Crystal & Symmetry & Theory & Resistivity–mean free path product along the least favorable axis [10⁻¹⁶ Ω m²] & Spin polarization of the current (negative for minority spin) [%] \\
\hline
Li$_4$ZnSi$_2$ & R$\bar{3}$m & a sum over the Fermi surface (r2SCAN on LDA's structure, without spin-orbit coupling) & 940.2 & 0.0 \\